{"formula": "La3Au8Ga3", "sg": "C2/m", "xc": "r²SCAN", "elastic constant (C11) [GPa]": 124, "elastic constant (C12) [GPa]": 79.1, "elastic constant (C13) [GPa]": 66.8, "elastic constant (C22) [GPa]": 155, "elastic constant (C23) [GPa]": 83.9, "elastic constant (C33) [GPa]": 148}
{"formula": "RuSbAs", "sg": "Pmn2₁, No. 31", "xc": "r²SCAN", "elastic constant (C11) [GPa]": 233, "elastic constant (C12) [GPa]": 92.8, "elastic constant (C13) [GPa]": 37.6, "elastic constant (C22) [GPa]": 278, "elastic constant (C23) [GPa]": 93.5, "elastic constant (C33) [GPa]": 335}
{"formula": "CrCoAlB₂", "sg": "Amm2, No. 38", "xc": "r²SCAN", "elastic constant (C44) [GPa]": 138, "elastic constant (C55) [GPa]": 124, "elastic constant (C66) [GPa]": 189}
{"formula": "Mg2V3O8", "sg": "C2/m", "xc": "r2SCAN+U", "elastic constant (C46) [GPa]": -22.4}
{"formula": "BaLu₂Se₄", "sg": "Pnma, No. 62", "xc": "r2SCAN+rVV10", "elastic constant (C44) [GPa]": 40.3, "elastic constant (C55) [GPa]": 28.7, "elastic constant (C66) [GPa]": 34.0}
{"formula": "Ag₆SeSF₂", "sg": "P1, No. 1", "xc": "r²SCAN", "elastic constant (C24) [GPa]": 3.2, "elastic constant (C25) [GPa]": 2.3, "elastic constant (C26) [GPa]": 0.6, "elastic constant (C34) [GPa]": -4.5, "elastic constant (C35) [GPa]": -0.9, "elastic constant (C36) [GPa]": 2.0}
{"formula": "LaMg₃Rh", "sg": "P2₁/m, No. 11", "xc": "r²SCAN", "elastic constant (C44) [GPa]": 12.5, "elastic constant (C55) [GPa]": 17.2, "elastic constant (C66) [GPa]": 23.3, "elastic constant (C15) [GPa]": 3.3, "elastic constant (C25) [GPa]": -1.2, "elastic constant (C35) [GPa]": -5.4}
{"formula": "C₃₂H₂₈Co₃N₆O₁₀", "sg": "P1̄, No. 2", "xc": "r2SCAN+rVV10", "elastic constant (C44) [GPa]": 5.1, "elastic constant (C55) [GPa]": 12.9, "elastic constant (C66) [GPa]": 7.0, "elastic constant (C14) [GPa]": -0.1, "elastic constant (C15) [GPa]": -5.7, "elastic constant (C16) [GPa]": 1.1}
{"formula": "HfZr₂Pd₄As₄", "sg": "Pm, No. 6", "xc": "r²SCAN", "elastic constant (C46) [GPa]": -0.5}
{"formula": "Ca₄Au₁₀In₃", "sg": "Cmce, No. 64", "xc": "r²SCAN", "elastic constant (C44) [GPa]": 26.0, "elastic constant (C55) [GPa]": 31.1, "elastic constant (C66) [GPa]": 31.0}
{"formula": "CaLa₂ZrAs₄", "sg": "P2/m, No. 10", "xc": "r2SCAN+rVV10", "elastic constant (C44) [GPa]": 60.6, "elastic constant (C55) [GPa]": 60.7, "elastic constant (C66) [GPa]": 48.6, "elastic constant (C15) [GPa]": -21.2, "elastic constant (C25) [GPa]": 20.5, "elastic constant (C35) [GPa]": -2.2}
{"formula": "Y₂RhGa₃", "sg": "Cm, No. 8", "xc": "r²SCAN", "elastic constant (C46) [GPa]": 12.1}